DD-PBE0 on HSE06 geometries run on InGaZnO4 (P2/m, No. 10), Li-for-Zn substitution neighboring a N-for-O substitution (Li_{Zn}–N_{O}), Ga and Zn ordered in rows, charge +1, spin 1/2, on the O site with 2 Ga and 2 Zn at a mean 2.03 Å, about C1 symmetry, nucleus: Li with 4 O at 1.85 to 2.05 Å, part of the defect, 3.1 Å from the atom with the most spin (remark: this charge is never the stable one) finished: isotropic hyperfine constant a(⁷Li) = -0.07 MHz, axial component b of the ⁷Li hyperfine tensor (A∥ = A_iso + 2b) = 0.65 MHz, nuclear quadrupole coupling constant of lithium-7 = -0.11 MHz, net spin within the atom's Voronoi cell = 0.000 electrons